Simulation summary

Within r²SCAN+rVV10, the reaction Y-O-H* + Sn(NMe2)4 → Y-O-Sn(NMe2)3* + HNMe2 (next cycle's ligand exchange; following O-H* + YCp3 → O-Y(C5H5)2* + CpH and then O-Y(C5H5)2* + H2O → O-Y(C5H5)(OH)* + CpH and then O-Y(C5H5)(OH)* + H2O → O-Y(OH)2* + CpH; the grafted Y is bonded to three O and one OH of the surface) on α-cristobalite SiO2(101) at a hydroxyl coverage of 4.9 nm⁻² (one OH per silanol Si) (1.63 nm² supercell) (remark: a surface group had already gained or lost an atom, unlike in the equation; the starting fragment isn't quite the equation's) is found to have an ε_HOMO of the starting slab relative to the vacuum level of -6.87 eV, a slab LUMO energy relative to vacuum before the reaction step of -1.23 eV and a change in outward dipole moment per cell from the initial surface to the transition state of 0.24 e Å.
Within r²SCAN+rVV10, the etch step HF(g) → F (on 1 Ga) + H (on 1 Sb) (HF splitting its H-F bond, starting over Ga and Sb) on unpassivated GaSb(110) surface (1.58 nm² surface cell) (remark: its k-points omit Γ, so the gap may be too wide) is found to have a position of the slab's highest filled level prior to reaction, with the vacuum level set to zero of -5.12 eV and a lowest unoccupied level of the slab relative to the vacuum level before reaction of -3.78 eV.
The etch step (*NH)(*O)SiF2 + HF(g) + NH3(g) → (*NH)SiF3 + *OH + NH3(g) (HF breaking the Si-O back bond, with NH3 as the proton's relay; once the site has reacted with 1 HF) on amorphous Si2N2O with surface concentrations [NH2] = 1.7 nm⁻², [OH] = 3.4 nm⁻² and [NH] = 3.4 nm⁻² (at the Si (initially F 1.58/1.60 Å, O 1.62 Å, N 1.68 Å) where the 1.62 Å bond breaks, 1.18 nm² cell area) was studied in r²SCAN+rVV10 (remark: its edge-sharing tetrahedra may be unusually reactive; one patch of a glass that a learned potential made; one site of one small amorphous model; the surface is metastable, as it has a lower form), where its slab HOMO energy vs. vacuum after reaction, with any gas-phase product removed equals -6.00 eV, its position of the slab's lowest empty electronic level after the step and loss of any gaseous product (vacuum level set to zero) equals -1.52 eV and its change in outward dipole moment per cell after the reaction step and removal of any gaseous product, relative to the surface before the step equals -0.33 e Å.
Within r²SCAN+rVV10, the reaction CH3(g) + H* → CH4(g) (abstraction by a radical) at a surface Ge atom next to Si on H-terminated Si(001)-(2×1) (2.36 nm² supercell) (remark: its k-points omit Γ, so the gap may be too wide) is found to have an ε_HOMO of the starting slab relative to the vacuum level of -5.38 eV, a slab LUMO energy relative to vacuum before the reaction step of -3.39 eV and a slab HOMO energy vs. vacuum after reaction (any gas-phase product removed) of -5.09 eV.
Within r²SCAN+rVV10, the etch step (*Ge)2(*GeH)GeH + F2(g) → (*Ge)2(*GeH)GeF + HF(g) (F2 replacing H) on (2×1)-reconstructed Ge(100) surface with each dimer atom capped by a single H (1.28 nm² surface cell) (remark: its k-points omit Γ, so the gap may be too wide) is found to have a position of the slab's highest filled level prior to reaction, with the vacuum level set to zero of -4.92 eV, a lowest unoccupied level of the slab relative to the vacuum level before reaction of -3.54 eV, a slab HOMO energy vs. vacuum after reaction, with any gas-phase product removed of -5.22 eV and a position of the slab's lowest empty electronic level after the step and loss of any gaseous product (vacuum level set to zero) of -3.83 eV.
Within r²SCAN+rVV10, the reaction Te(C2H5)2(g) → TeC2H5* + C2H5* (dissociative adsorption; TeC2H5 goes to the As atom and C2H5 to the Al atom) at two bonded surface atoms (bare Al and bare As) on bare AlAs (110) surface (1.36 nm² supercell) (remark: its k-points omit Γ, so the gap may be too wide) is found to have an ε_HOMO of the starting slab relative to the vacuum level of -5.82 eV and a slab LUMO energy relative to vacuum before the reaction step of -3.97 eV.
Within r²SCAN+rVV10, the etch step *ZrF4 + HCl(g) → *ZrF4-Cl + H (on 1 O), where Cl is shared with Zr (HCl splitting its H-Cl bond) on fluorinated monoclinic ZrO2(-111), with 18.0 F per nm² (at a site with one Zr that starts bonded to O at 1.97, O at 1.99, O at 2.24, F at 2.02, F at 2.07, F at 2.16 and F at 2.36 Å, 1.33 nm² cell) (remark: the surface is metastable, as it has a lower form) is found to have a position of the slab's highest filled level prior to reaction, with the vacuum level set to zero of -9.62 eV and a lowest unoccupied level of the slab relative to the vacuum level before reaction of -4.91 eV.
The etch step Br2(g) → Br (on a further Si) + Br (on a further Si), with the surface's Si-Si parted (the first reaction of Br2 near the Si-Si back bond of (*Si)SiF3; once the site has reacted with 2 F2) on (2×1)-reconstructed Si(100) surface with each dimer atom capped by a single F (1.18 nm² surface cell) was studied in r²SCAN+rVV10 (remark: its k-points omit Γ, so the gap may be too wide), where its position of the slab's highest filled level prior to reaction, with the vacuum level set to zero equals -6.89 eV and its lowest unoccupied level of the slab relative to the vacuum level before reaction equals -5.26 eV.
Within r²SCAN+rVV10, the etch step (*Si)3CH + CH3(g) → (*Si)3C• + CH4(g) (CH3• taking H) on (000-1) face of 4H-SiC with one hydrogen atom bonded to every surface carbon atom (0.98 nm² surface cell) (remark: on the hexagonally stacked one of this polytype's two terraces) is found to have a slab HOMO energy vs. vacuum after reaction, with any gas-phase product removed of -4.19 eV, a position of the slab's lowest empty electronic level after the step and loss of any gaseous product (vacuum level set to zero) of -3.00 eV and a change in outward dipole moment per cell after the reaction step and removal of any gaseous product, relative to the surface before the step of -0.06 e Å.
Within r²SCAN+rVV10, a neutral S atom on C's site in H-terminated 4H-SiC(11-20) (1.07 nm² supercell) (remark: includes a rearrangement of the surface; its k-points omit Γ, so the gap may be too wide) is found to have a highest occupied level of the slab (with S in the fourth atomic layer, relative to vacuum) of -3.11 eV, a lowest unoccupied level of the slab (with S in the fourth atomic layer, relative to vacuum) of -2.04 eV, a highest occupied level of the slab (with S in the fifth atomic layer, relative to vacuum) of -3.13 eV and a lowest unoccupied level of the slab (with S in the fifth atomic layer, relative to vacuum) of -2.06 eV.
A neutral As atom on Si's site in clean Si(001)-2×1, strained by +1.5% in its plane (2.44 nm² cell) was studied in r²SCAN+rVV10 (remark: a carrier lies partly on the slab's underside; its k-points omit Γ, so the gap may be too wide; the reference's carrier lies at the surface, so it depends on that one's depth), where its highest occupied level of the slab (with As in the fourth atomic layer (between the dimer rows), relative to vacuum) equals -5.01 eV, its lowest unoccupied level of the slab (with As in the fourth atomic layer (between the dimer rows), relative to vacuum) equals -4.89 eV, its highest occupied level of the slab (with As in the fourth atomic layer (under a dimer row), relative to vacuum) equals -5.04 eV and its lowest unoccupied level of the slab (with As in the fourth atomic layer (under a dimer row), relative to vacuum) equals -4.85 eV.
Within r²SCAN+rVV10, the etch step (*N)2(*NH)SiCl + HF(g) + H2O(g) → (*N)2SiClF···*NH2 + H2O(g) (HF adding across the Si-N back bond (to *NH), with H2O as the proton's relay) on NH2/NH-terminated β-Si3N4(0001) (6.0 NH2/nm², 6.0 NH/nm²) (1.50 nm² surface cell) is found to have a position of the slab's highest filled level prior to reaction, with the vacuum level set to zero of -4.51 eV and a lowest unoccupied level of the slab relative to the vacuum level before reaction of -0.60 eV.
Within r²SCAN+rVV10, the etch step *GaCl2 + HCl(g) → *GaCl2-Cl + H (on 1 As), where Cl is shared with Ga (HCl splitting its H-Cl bond; once the site has reacted with 2 HCl) on unpassivated In0.5Ga0.5As(110) surface (1.46 nm² surface cell) (remark: its k-points omit Γ, so the gap may be too wide; the alloy is an ordered stand-in; the reference surface relaxed to a lower form; the site starts with other ligands than the equation's) is found to have a position of the slab's highest filled level prior to reaction, with the vacuum level set to zero of -5.84 eV and a lowest unoccupied level of the slab relative to the vacuum level before reaction of -4.34 eV.
Within r²SCAN+rVV10, the reaction O-H* + BH3 → O-BH2* + H2 (first ligand exchange) on hydroxylated monoclinic-phase HfO2(-111) at 2.3 terminal plus 2.3 bridging OH per nm² (1.31 nm² supercell) is found to have an ε_HOMO of the starting slab relative to the vacuum level of -7.02 eV and a slab LUMO energy relative to vacuum before the reaction step of -2.18 eV.
The reaction O-H* + InMe3 → O-InMe2* + CH4 (first ligand exchange) on chlorinated α-Al2O3(0001), with 5.1 terminal Cl and 5.1 bridging OH per nm² (1.37 nm² cell) was studied in r²SCAN+rVV10, where its ε_HOMO of the starting slab relative to the vacuum level equals -8.77 eV, its slab LUMO energy relative to vacuum before the reaction step equals -2.81 eV, its slab HOMO energy vs. vacuum after reaction (any gas-phase product removed) equals -7.80 eV and its slab ε_LUMO referenced to the vacuum level (after the step, any evolved gas removed) equals -3.12 eV.
The etch step *GaF3 + *O + HF(g) + H2O(g) → *GaF3-F + *O-H + H2O(g) (HF splitting its H-F bond over GaF3 and O, with H2O as the proton's relay) on β-Ga2O3(010) fluorinated to 2.9 terminal F and 8.7 bridging F per nm² (1.37 nm² surface cell) was studied in r²SCAN+rVV10 (remark: the surface is metastable, as it has a lower form), where its position of the slab's highest filled level prior to reaction, with the vacuum level set to zero equals -8.95 eV, its lowest unoccupied level of the slab relative to the vacuum level before reaction equals -5.68 eV, its slab HOMO energy vs. vacuum after reaction, with any gas-phase product removed equals -9.42 eV and its position of the slab's lowest empty electronic level after the step and loss of any gaseous product (vacuum level set to zero) equals -6.09 eV.
The reaction AsH2C(CH3)3(g) + CH3* → AsHC(CH3)3* + CH4(g) (exchange with a surface group; the molecule's H atom bonds to the surface group's C atom, and the rest of the molecule stays on the surface) at a surface Ga atom on otherwise clean GaP(001)-2×4 with mixed dimers (a neighbouring P bears H, 2.36 nm² cell) was studied in r²SCAN+rVV10 (remark: its k-points omit Γ, so the gap may be too wide), where its ε_HOMO of the starting slab relative to the vacuum level equals -4.82 eV, its slab LUMO energy relative to vacuum before the reaction step equals -3.35 eV and its slab HOMO energy vs. vacuum after reaction (any gas-phase product removed) equals -4.78 eV.